* HgSc4As4Se (R3m, No. 160), +1.5% uniaxial deformation along [11-20]: r²SCAN volume per atom 28.5 Å³/atom